DFT results

compound; space group; method; result; experiment
Pb5Mg2O12; C2/m; r2SCAN+rVV10; "density 7.93 g cm⁻³; energy relative to the most stable decomposition products 123 meV/atom; cohesive energy 4.15 eV per atom"; -
CuAlTe2; P-4m2, #115; r²SCAN; "density 5.24 g cm⁻³; energy relative to the most stable decomposition products 8 meV/atom; cohesive energy 3.42 eV per atom"; CuAlTe2 (chalcopyrite, I-42d): density 5.5 g/cm³
BaPbTi2O6; Amm2, #38; r2SCAN+rVV10; "density 7.00 g cm⁻³; energy relative to the most stable decomposition products 2 meV/atom; cohesive energy 6.27 eV per atom"; -
Tl7Sm6SnSe14; R-3, #148; r2SCAN+rVV10; "density 7.13 g cm⁻³; energy relative to the most stable decomposition products 13 meV/atom"; -
KNaTiO3; C2/c, #15; r²SCAN; "density 3.07 g cm⁻³; energy relative to the most stable decomposition products -18 meV/atom; cohesive energy 5.20 eV per atom"; -
BiTeCl; P63mc; rev-vdW-DF2; "density 6.22 g cm⁻³; energy relative to the most stable decomposition products -35 meV/atom"; -
ScZrN2; R-3m, #166; r²SCAN; "density 5.82 g cm⁻³; energy relative to the most stable decomposition products 11 meV/atom; cohesive energy 6.92 eV per atom; electronic DOS g(EF) 0.24 per eV per atom"; -
GeW6Mo12Se36; P-3m1, #164; r2SCAN+rVV10; "density 7.38 g cm⁻³; energy relative to the most stable decomposition products 62 meV/atom; cohesive energy 4.70 eV per atom; electronic DOS g(EF) 0.17 per eV per atom"; -